Computed values

bare β-Si3N4(10-10), recoil ejection of Si from the surface, Si sitting 0.08 Å below the top atom, 3-fold coordinated to substrate N, kicked straight out along the normal, lateral cell area 1.32 nm², 0 K; r2SCAN molecular dynamics (remark: not checked against measurements); estimated outward kinetic energy of the ejected Si atom after a recoil of 14.4 eV: 0.39 eV; estimated outward kinetic energy of the ejected Si atom after a recoil of 19.13 eV: 5.33 eV